Computed values

CrVO4-type AlPO₄, Sn_P, substituted fraction x = 1/8 by r2SCAN (remark: doubtful) → substitution energy E_sub 7.1 eV
ZrPt₅As [P4/mmm, tetragonal], Si_As, substituted fraction x = 1/4 by HSE06 → substitution energy E_sub -1.6 eV